gaseous GeCl2(NH2), name: amidodichlorogermanium by G0W0@ωB97X-D3(BJ)//ωB97X-D3(BJ) (remark: not checked against measurements) -> EB of occupied level 1 (numbered from the HOMO, degenerate levels grouped) 9.0 eV, EB of occupied level 2 (numbered from the HOMO, degenerate levels grouped) 10.8 eV, EB of occupied level 3 (numbered from the HOMO, degenerate levels grouped) 11.5 eV, EB of occupied level 4 (numbered from the HOMO, degenerate levels grouped) 11.7 eV, EB of occupied level 5 (numbered from the HOMO, degenerate levels grouped) 12.1 eV, EB of occupied level 6 (numbered from the HOMO, degenerate levels grouped) 12.6 eV
gaseous InF(NH2)2, name: diamidofluoroindium by G0W0@ωB97X-D3(BJ)//ωB97X-D3(BJ) -> EB of occupied level 1 (numbered from the HOMO, degenerate levels grouped) 10.0 eV
gaseous MgCp2(OH2), name: aquabis(cyclopentadienyl)magnesium by G0W0@ωB97X-D3(BJ)//ωB97X-D3(BJ) -> EB of occupied level 1 (numbered from the HOMO, degenerate levels grouped) 7.7 eV